First-principles data

* wurtzite Al0.86Sc0.14N(0001) thin-film capacitor with its top and bottom Mo(111) electrodes shorted together, 8 cation planes thick, ordered alloy with zigzag chains of the rarer cation, bcc Mo strained to fit the film, abrupt single-domain model, at the interface that the polarization points toward: r2SCAN+rVV10 (remark: not checked against measurements; the electrode is strained by up to 5.8%) areal density of contacts from the film's N to the electrode's Mo 4.9 per nm², shortest length of contacts from the film's N to the electrode's Mo 2.22 Å, mean length of contacts from the film's N to the electrode's Mo 2.34 Å, areal density of contacts from the film's Al to the electrode's Mo 21.4 per nm², shortest length of contacts from the film's Al to the electrode's Mo 2.54 Å, mean length of contacts from the film's Al to the electrode's Mo 2.85 Å
* short-circuited MoN(0001)/Ga0.67Sc0.33N(0001)/MoN(0001) capacitor with a wurtzite film and Mo-terminated electrodes, 8 cation planes thick, ordered alloy with zigzag chains of the rarer cation, NiAs-type MoN strained to fit the film, single domain, at the interface that the polarization points away from: r2SCAN+rVV10 (remark: not checked against measurements; an interface reacted) areal density of contacts from the film's N to the electrode's Mo 31.7 per nm², shortest length of contacts from the film's N to the electrode's Mo 2.04 Å, mean length of contacts from the film's N to the electrode's Mo 2.10 Å, areal density of contacts from the film's Ga to the electrode's Mo 14.1 per nm², shortest length of contacts from the film's Ga to the electrode's Mo 2.66 Å, mean length of contacts from the film's Ga to the electrode's Mo 2.81 Å